According to DFT (r2SCAN), Mg3TaN3 (Cmcm, #63) ((100) biaxial strain, ε = +2%) has a longest center-to-vertex distance in the N coordination polyhedron of 2.570 Å and a relative change in the (100) interplanar spacing of -1.656 %.